Computed values

Tl4TiO4 in Cm | DFT-HSE06 | net magnetization 0.0 μB/atom
LiCrVTe3 in R3c | r²SCAN+rVV10 | net magnetization 1.0 μB/atom
Tl3AsO4 in I-43m | DFT-r2SCAN | net magnetization 0.0 μB/atom
K2CoO3 in Cmcm | DFT-HSE06 | net magnetization 0.0 μB/atom
Ac2NiCoO6 in R-3 | DFT-HSE06 | net magnetization 0.3 μB/atom
Rb3SbO2Cl4 in P4/mbm | r²SCAN+rVV10 | net magnetization 0.0 μB/atom
TaCoB4 in Cmmm | DFT-PBE | net magnetization 0.0 μB/atom
K2ZnMnF6 in Fm-3m | DFT-r2SCAN | net magnetization 0.0 μB/atom
KSb(BO3)2 in R-3 | DFT-r2SCAN | net magnetization 0.0 μB/atom
Gd2FeIr3 in R-3m | DFT-PBE | net magnetization 1.9 μB/atom
α-MoO3 in Pnma | r²SCAN+D4 | net magnetization 0.0 μB/atom
BeCoO2 in I-42d | r²SCAN+U | net magnetization 0.0 μB/atom
Mg2Ru5Sn3 in I4/m | DFT-r2SCAN | net magnetization 0.0 μB/atom
NbVO4 in I41 | r²SCAN+rVV10 | net magnetization 0.3 μB/atom
TaCo2Ni in Ama2 | DFT-r2SCAN (remark: the magnetic order is undecided) | net magnetization 0.0 μB/atom
LiGaTe2 in Pna21 | r²SCAN+rVV10 | net magnetization 0.0 μB/atom
K2NiCl6 in P4/mmm | r²SCAN+rVV10 | net magnetization 0.0 μB/atom
Ba2Pt in R-3m | r²SCAN+rVV10 | net magnetization 0.0 μB/atom
Sr4CaCu2Hg in I4/mcm | DFT-r2SCAN | net magnetization 0.0 μB/atom
CaGeSiO5 in C2/c | DFT-r2SCAN | net magnetization 0.0 μB/atom
CaAlZrF9 in P1 | DFT-HSE06 | net magnetization 0.0 μB/atom
BiInS3 in Pnma | DFT-PBE | net magnetization 0.0 μB/atom
Cs4P2O7 in Cm | DFT-r2SCAN | net magnetization 0.0 μB/atom
Cs2CrCl5 in P4/mmm | r²SCAN+U | net magnetization 0.0 μB/atom
Fe2TiO4 in C2/c | r²SCAN+U | net magnetization 0.0 μB/atom [experiment: Fe2TiO4 (ulvöspinel, Fd-3m): saturation moment per atom 0.029 μB (in a saturating field, approximate; weak net moment of a nominal antiferromagnet)]
Li3B2O4F in C2/c | DFT-r2SCAN | net magnetization 0.0 μB/atom
AgAuO2 in P21/c | DFT-HSE06 | net magnetization 0.0 μB/atom
La6OsI10 in P-1 | r²SCAN+rVV10 | net magnetization 0.0 μB/atom
BaNdB8 in Cmmm | DFT-PBE (remark: 4f moments left out) | net magnetization 0.0 μB/atom
rock-salt NaCl in Fm-3m | DFT (LDA) | net magnetization 0.0 μB/atom
Li2ScInBr6 in C2/m | r²SCAN+rVV10 | net magnetization 0.0 μB/atom
MnZr3N4 in Pm-3m | DFT-r2SCAN | net magnetization 0.0 μB/atom